First-principles data

low-density a-InGaZnO₄ (ρ = 5.53 g/cm³), Ga atom (bonded to 4 O at 1.82 to 1.89 Å), defect-free, melt-quenched sample 5 by HSE06 on r2SCAN geometries (remark: such values missed their lab check; a learned potential made the glass) => ⁷¹Ga C_Q 15.3 MHz